DFT (PBE) predicts that a neutral Rh-on-Nb antisite defect (Rh_Nb) in Nb3Rh (space group Pm-3n, cubic) (supercell of 32 atoms) has a N(E) within ~0.4 eV of E_F of 0.953 states/eV per atom.
DFT (PBE) gives a neutral Ni interstitial (Ni_i) in Co3NiSi8 (space group I4/mmm, tetragonal) (supercell of 24 atoms) a N(E) within ~0.4 eV of E_F of 0.221 states/eV per atom.
r²SCAN+rVV10 predicts that neutral O at an interstitial site (O_i) in In4P3As (space group R-3m, rhombohedral) (supercell of 32 atoms) has a N(E) within ~0.4 eV of E_F of 0.326 states/eV per atom.
optB88-vdW gives LiIn2Ag (space group P4/mmm, tetragonal) a N(E) within ~0.4 eV of E_F of 0.336 states/eV per atom.
DFT (PBE) gives PdPtCu6 (space group Fm-3m) a N(E) within ~0.4 eV of E_F of 0.398 states/eV per atom, a VRH shear modulus G of 51.07 GPa, an aggregate Young's modulus Y (VRH) of 138.4 GPa, a highest phonon frequency at q = 0 for the cell used in the calculation of 241.1 cm^-1 and an enthalpy of mixing ΔH_mix from the Pm-3m end members PtCu3 and PdCu3 of -4.913 meV atom⁻¹.
DFT-LDA predicts that IrPtSi2 (space group Pmn2_1, orthorhombic) has a N(E) within ~0.4 eV of E_F of 0.147 states/eV per atom, a VRH shear modulus G of 108.5 GPa, an aggregate Young's modulus Y (VRH) of 281.4 GPa, a Poisson's ratio (Hill) of 0.296, a v_L (polycrystal) of 5.406 km/s and a transverse wave speed c_T in a polycrystalline solid of 2.908 km/s.
PBEsol+SOC predicts that A15 Mo3Ir has a N(E) within ~0.4 eV of E_F of 1.100 states/eV per atom.
DFT (PBEsol) predicts that a neutral Sb monovacancy (V_Sb) (site 1 of 2) in SnGeSb4Te8 (space group P-1, triclinic) (supercell of 28 atoms) has a N(E) within ~0.4 eV of E_F of 0.462 states/eV per atom.
DFT (PBEsol) gives MnCo4Ni3 (space group P-4m2) a N(E) within ~0.4 eV of E_F of 1.255 states/eV per atom, a degree of spin polarisation around E_F of -26.86 % and a largest local spin magnetic moment μ_spin of 2.668 μ_B.
LAK gives HfSn3Se8 (space group P2/m, monoclinic) a N(E) within ~0.4 eV of E_F of 0.041 states/eV per atom.
DFT (r2SCAN) predicts that substitutional Ga on the Si site (Ga_Si) in C40 tantalum disilicide (doped with 5.56% gallium) has a N(E) within ~0.4 eV of E_F of 0.276 states/eV per atom.
DFT-LDA predicts that Hf2Ta3C5 (space group R-3m) has a N(E) within ~0.4 eV of E_F of 0.275 states/eV per atom.